First-principles data

Task: estimate the DD-r2SCANH result for magnesium metaborate (MgB2O4) (Pbcn).
Answer: calculated energy band gap 9.38 eV

Q: What does r2SCAN give for the corundum-type Mg4Ta2O9(10-10) surface?
A: The E_surf is 1.36 J m⁻².

Q: What does r2SCAN give for Sc3InN2 (P63/mmc)?
A: The phonon mean free path at which the normalized cumulative κ_L reaches 0.5 (BTE with r2SCAN, T = 300 K) is 27.9 nm and the four-phonon contribution to the total scattering rate of heat-carrying phonons at 300 K (BTE, r2SCAN) is 5.9 %.

Task: estimate the HSE06, on the structure from r2SCAN+U, of the electrons alone, at long wavelengths result for MnReF6 (R-3).
Answer: birefringence magnitude 0.023 and refraction index 1.547

Q: What does phonons alone in PBEsol, with the spins held in order, at 300 K give for C15 ZrFe2 (Fd-3m)?
A: The mean free path of conduction electrons at 300 K limited by lattice vibrations alone is 5.8 nm and the electron-phonon resistivity ρ_e-ph at T = 300 K is 25.85 uOhm cm.

Task: estimate the PET-MAD, by classical dynamics result for Hf4N3 (R-3m) (temperature: 1600).
Answer: mean linear thermal expansion coefficient from 300 to 1600 K by molecular dynamics with a universal interatomic potential 9.0 ppm/°C

Q: What does r2SCAN give for the (110) surface of Fe4RhGe (P4/mmm)?
A: The vacuum work function is 4.65 eV.

Q: What does r2SCAN give for BiSbTe2S (R3m)?
A: The modulus of elasticity in shear is 14 GPa and the Young's modulus E is 34 GPa.